Simulation summary

ZrO2 (space group Pca21) (polar orthorhombic structure, axes b < c < a, in tension along [100], other stresses relaxed) was studied in RPBE (remark: not checked against measurements; the functionals may not fail in the same way; the crystal gives way abruptly), where its engineering strain at the peak of the tensile stress–strain curve equals 2.1 %.